First-principles data

| crystal | symmetry | functional | volume [Å³ per atom] |
|---|---|---|---|
| WSbI | P-6m2 | LDA | 23 |